{"formula": "orthorhombic Ca2 Ni2 Zn1", "sg": "Immm", "case": "-0.8% (100) biaxial strain", "xc": "HSE06", "density of states within about 0.2 eV of the Fermi energy [states/eV per atom]": 0.387, "total energy per atom referenced to zero strain [meV atom⁻¹]": 0.704, "avg. in-plane stress (+ = tension) [GPa]": -0.645}
{"formula": "tetragonal As1 Ti1 Zr1", "sg": "I4/mmm", "case": "at 10 gigapascals", "xc": "r2SCAN+SOC", "density of states within about 0.2 eV of the Fermi energy [states/eV per atom]": 0.456}
{"formula": "Ti3In", "sg": "Pm-3m", "xc": "LDA", "density of states within about 0.2 eV of the Fermi energy [states/eV per atom]": 1.093}
{"formula": "tetragonal Au8 Ni1", "sg": "I4/mmm", "xc": "SOGGA", "density of states within about 0.2 eV of the Fermi energy [states/eV per atom]": 0.381}
{"formula": "cubic Au1 Ni1", "sg": "Pm-3m", "xc": "r2SCAN+rVV10", "density of states within about 0.2 eV of the Fermi energy [states/eV per atom]": 1.204, "average Fermi velocity [10⁵ m/s]": 2.869}
{"formula": "orthorhombic Ir1 N2 Rh1 Sr2", "sg": "Pmmm", "xc": "r2SCAN+SOC", "density of states within about 0.2 eV of the Fermi energy [states/eV per atom]": 0.327}
{"formula": "W2VSi2Ge", "sg": "Cmmm", "xc": "SG4", "density of states within about 0.2 eV of the Fermi energy [states/eV per atom]": 0.667}
{"formula": "trigonal As2 C2 Hf1 Ti3", "sg": "P3m1", "xc": "r²SCAN", "density of states within about 0.2 eV of the Fermi energy [states/eV per atom]": 0.632}
{"formula": "monoclinic ordered Hf0.5Ti0.5Se2", "sg": "P2/m", "xc": "LDA", "density of states within about 0.2 eV of the Fermi energy [states/eV per atom]": 0.261}
{"formula": "tetragonal B1 Mg1 Pt1 Rh2", "sg": "P4/mmm", "xc": "PBEsol", "density of states within about 0.2 eV of the Fermi energy [states/eV per atom]": 0.712, "shear modulus (VRH average) [GPa]": 93.24, "E_Hill [GPa]": 242.0, "C11 [GPa]": 390.3, "C12 [GPa]": 101.5, "C13 [GPa]": 95.47}
{"formula": "Sc3Pt2In", "sg": "P4/mmm", "xc": "LDA", "density of states within about 0.2 eV of the Fermi energy [states/eV per atom]": 0.720}
{"formula": "rhombohedral C1 In1 Ti2", "sg": "R3m", "case": "keeping the MgTi2C lattice", "xc": "rev-vdW-DF2", "density of states within about 0.2 eV of the Fermi energy [states/eV per atom]": 0.397, "average Fermi velocity [10⁵ m/s]": 3.610}
{"formula": "beta-Nb2C", "xc": "LAK", "density of states within about 0.2 eV of the Fermi energy [states/eV per atom]": 0.400}
{"formula": "tetragonal ordered CuGa0.5In1.5", "sg": "P-4m2", "xc": "vdW-DF2", "density of states within about 0.2 eV of the Fermi energy [states/eV per atom]": 0.342}
{"formula": "Zr3IrRh2Zn3", "sg": "P-62m", "xc": "PBEsol", "remark": "doubtful: the average over energy may be far from the value at the Fermi level itself, and can even change the other way", "density of states within about 0.2 eV of the Fermi energy [states/eV per atom]": 0.779}
{"formula": "cubic Ga2 Pd1", "sg": "Fm-3m", "xc": "MVS", "density of states within about 0.2 eV of the Fermi energy [states/eV per atom]": 0.345, "average Fermi velocity [10⁵ m/s]": 11.96}
{"formula": "delta′-Ti2N", "sg": "I41/amd", "case": "+1% (001) biaxial strain", "xc": "rSCAN", "density of states within about 0.2 eV of the Fermi energy [states/eV per atom]": 0.443}
{"formula": "IrPdO4", "sg": "Cmmm", "xc": "LDA+SOC", "density of states within about 0.2 eV of the Fermi energy [states/eV per atom]": 0.785, "maximum spin magnetic moment on a single atom [μ_B]": 0.000}
{"formula": "cubic Cd1 K1 Na1 Sn1", "sg": "F-43m", "xc": "HSE06", "density of states within about 0.2 eV of the Fermi energy [states/eV per atom]": 0.053}
{"formula": "tetragonal Ge1 Mn2 Pt1", "sg": "P4/mmm", "xc": "HSE12", "density of states within about 0.2 eV of the Fermi energy [states/eV per atom]": 0.280, "spin polarization near EF [%]": -2.11, "shear modulus (VRH average) [GPa]": 46.01, "E_Hill [GPa]": 121.3, "C11 [GPa]": 142.2, "C12 [GPa]": 76.04}
{"formula": "MnCo2Pb3", "sg": "Cmmm", "case": "on the lattice of MnCo2Sn3", "xc": "HSE06", "remark": "doubtful: it relaxed to a cell whose proportions differ from the given one's by over 8%", "density of states within about 0.2 eV of the Fermi energy [states/eV per atom]": 0.241, "spin polarization near EF [%]": 24.89, "maximum spin magnetic moment on a single atom [μ_B]": 4.070}
{"formula": "SrPd2Au4", "sg": "I4/mmm", "xc": "r²SCAN", "density of states within about 0.2 eV of the Fermi energy [states/eV per atom]": 0.331}
{"formula": "orthorhombic Ca1 Ga1 Ir2 Y1", "sg": "Imm2", "case": "strained +1.5% in shear between [001] and [100]", "xc": "r²SCAN", "density of states within about 0.2 eV of the Fermi energy [states/eV per atom]": 0.520, "total energy per atom referenced to zero strain [meV atom⁻¹]": 0.663, "shear component of the stress tensor [GPa]": 0.698}
{"formula": "cubic Cu4 Rh1 Zn1", "sg": "F-43m", "case": "keeping the RhAuCu4 lattice", "xc": "LAK", "density of states within about 0.2 eV of the Fermi energy [states/eV per atom]": 0.487}
{"formula": "CdZnGe2Bi4", "sg": "I-4", "case": "-4.5% biaxial strain in the (001) plane", "xc": "PBEsol+D3(BJ)", "density of states within about 0.2 eV of the Fermi energy [states/eV per atom]": 0.142}
{"formula": "orthorhombic Cu3 La2 Ni1", "sg": "Pmm2", "xc": "BEEF-vdW", "density of states within about 0.2 eV of the Fermi energy [states/eV per atom]": 0.743}
{"formula": "tetragonal Ge2 Ru2 Sr1 Y1", "sg": "P4mm", "xc": "MS0", "density of states within about 0.2 eV of the Fermi energy [states/eV per atom]": 0.601}
{"formula": "tetragonal Cu4 Ni1", "sg": "I4/m", "xc": "MS-B86bl", "density of states within about 0.2 eV of the Fermi energy [states/eV per atom]": 0.428}
{"formula": "cubic Li1 Mg1 Pt1 Sb1", "sg": "F-43m", "xc": "LDA", "density of states within about 0.2 eV of the Fermi energy [states/eV per atom]": 0.112}
{"formula": "monoclinic Co1 La2 Ni1 Rh2", "sg": "C2/m", "case": "[010] axis strained uniaxially by +1.6%", "xc": "HSE06", "density of states within about 0.2 eV of the Fermi energy [states/eV per atom]": 0.518, "total energy per atom referenced to zero strain [meV atom⁻¹]": 1.184, "axial stress under uniaxial loading (tensile positive) [GPa]": 1.390}
{"formula": "AlB2", "sg": "P6/mmm", "case": "+0.5% uniaxial strain along [0001]", "xc": "OFR2", "density of states within about 0.2 eV of the Fermi energy [states/eV per atom]": 0.126, "total energy per atom referenced to zero strain [meV atom⁻¹]": 0.247, "axial stress under uniaxial loading (tensile positive) [GPa]": 1.780}
{"formula": "cubic Fe1 W3", "sg": "Fm-3m", "xc": "AM05", "remark": "not the ground state", "density of states within about 0.2 eV of the Fermi energy [states/eV per atom]": 0.654, "average Fermi velocity [10⁵ m/s]": 2.925, "spin polarization near EF [%]": 22.04, "maximum spin magnetic moment on a single atom [μ_B]": 1.842}